Calculated properties

* MgCdGe2P4 (No. 17): hybrid DFT (HSE06) cell volume per atom 22 Å³ per atom
* Ag5H2F12 (No. 14): DFT (r2SCAN) cell volume per atom 13 Å³ per atom
* LuNiGa2S5 (P3m1): rev-vdW-DF2 volumetric mass density 4.80 g cm⁻³, signed distance to the hull of all other phases (positive above) 51 meV atom⁻¹, N(E_F) 0.21 per eV per atom
* HgZnAs4 (No. 5): DFT (r2SCAN) enthalpy of formation -0.1 eV per atom
* Sc2V2SnGe (No. 107): DFT (PBEsol) cell volume per atom 18 Å³ per atom
* BiCuSe2 (No. 62): r²SCAN+rVV10 cell volume per atom 25 Å³ per atom
* CeCoB4 (Cmmm), (201) surface: DFT (r2SCAN) E_vac − E_F 3.7 eV
* W2Re10C7 (No. 194): DFT (r2SCAN) cell volume per atom 11 Å³ per atom
* La2Th2Pu (I4/mmm): r²SCAN+rVV10 cell volume per atom 32 Å³ per atom
* Ra4AcThMo2O12 (No. 10): hybrid DFT (HSE06) calculated energy gap 1.4 eV
* FeCoAl4 (No. 123): the RPA on the bulk modulus (on r²SCAN's orbitals) bulk modulus in the random-phase approximation 141 GPa
* Mo2PdCu (I4/mmm): DFT (r2SCAN) cell volume per atom 14 Å³ per atom
* LaMoN3 (No. 33): DFT (r2SCAN) cell volume per atom 13 Å³ per atom
* Sr3WP4 (No. 114): DFT (r2SCAN) calculated energy gap 0.4 eV
* HfMoO5 (No. 62): HSE06+D3 magnetic moment 0.0 μ_B/atom
* LaV3SiBi (P-6m2): DFT (r2SCAN) enthalpy of formation -0.2 eV per atom
* Mg3Hf5B8 (No. 164): DFT (r2SCAN) enthalpy of formation -0.8 eV per atom
* AlMo2N5 (No. 13): DFT (r2SCAN) volumetric mass density 3.53 g cm⁻³, signed distance to the hull of all other phases (positive above) 291 meV atom⁻¹, cohesive energy of the solid 5.30 eV per atom
* lanthanum dialuminide (No. 65): DFT (r2SCAN) calculated energy gap 0.0 eV [observed: LaAl2 (Fd-3m): band gap 0 eV (a metal, no gap)]
* NiSn (No. 194): DFT (r2SCAN) volumetric mass density 8.67 g cm⁻³, cohesive energy of the solid 4.17 eV per atom, N(E_F) 0.481 per eV per atom
* LiO3 (P42nm): r²SCAN+rVV10 maximum local magnetic moment 0.29 μB, saturation magnetisation μ_0M_s 0.00 T, lowest energy among non-FM spin configurations, referenced to FM -4 meV per magnetic atom
* SnVO2 (No. 63): r²SCAN+U+rVV10 (remark: the magnetic order is undecided) maximum local magnetic moment 1.32 μB, saturation magnetisation μ_0M_s 0.00 T, absolute DOS spin polarization at E_F 0.00 %, lowest energy among non-FM spin configurations, referenced to FM -2 meV per magnetic atom
* seifertite (SiO2) (Pbcn): diffusion Monte Carlo on cohesion (with LDA's fixed nodes) E_coh (DMC) 6.30 eV per atom [observed: SiO2 (phase not stated): cohesive energy 6.24 eV per atom (atomization enthalpy at 298 K, from measured heats, thermochemical cycle)]
* Mn3WO6 (R3): r²SCAN+U spin rotation per unit length along the spiral propagation direction 200 ° per nm, spin-spiral wavelength λ 18 angstrom, angular deviation δθ from collinearity for the nearest twisted spin pair in the magnetic spiral 74 °
* CaMg4Te5 (No. 139): hybrid DFT (HSE06) calculated minimum direct band gap 1.49 eV, calculated E_g (with SOC) 0.90 eV
* TiMn2Rh (No. 99): DFT (r2SCAN) (remark: the magnetic order is undecided) magnetic moment 0.0 μ_B/atom
* HfNb2O5 (No. 2): DFT (r2SCAN) volumetric mass density 6.76 g cm⁻³, signed distance to the hull of all other phases (positive above) 68 meV atom⁻¹, cohesive energy of the solid 7.16 eV per atom
* CoTcO3 (No. 161): DFT (r2SCAN) magnetic moment 0.0 μ_B/atom
* Ti5Co8Rh2In5 (I4/m): DFT (r2SCAN) volumetric mass density 8.60 g cm⁻³, signed distance to the hull of all other phases (positive above) 5 meV atom⁻¹, cohesive energy of the solid 4.57 eV per atom, N(E_F) 0.32 per eV per atom
* CoIBr (No. 9): r²SCAN+U volumetric mass density 4.18 g cm⁻³, signed distance to the hull of all other phases (positive above) 4 meV atom⁻¹
* Zr5Os3C (No. 123), (1 1 0) slab: DFT (r2SCAN) E_vac − E_F 4.2 eV
* Al2TiS4 (Pmmn): r²SCAN+rVV10 volumetric mass density 3.04 g cm⁻³, signed distance to the hull of all other phases (positive above) 43 meV atom⁻¹, cohesive energy of the solid 4.87 eV per atom, N(E_F) 0.14 per eV per atom